DFT results

wurtzite GaN in #186, Na interstitial, net charge +1 e by DFT-r2SCAN -> nearest-neighbor Na–N distance (3 N atoms) 2.13 Å, radial force constant kr between Na and each of its 3 nearest N neighbours 5.8 eV/Å², nearest-neighbor Na–Ga distance (3 Ga atoms) 2.28 Å, radial force constant kr between Na and each of its 3 nearest Ga neighbours 7.5 eV/Å², d(Na–N) for the 4th–6th nearest N atoms 2.40 Å, Na–N stretching force constant for the 4th to 6th nearest N atoms 1.1 eV/Å²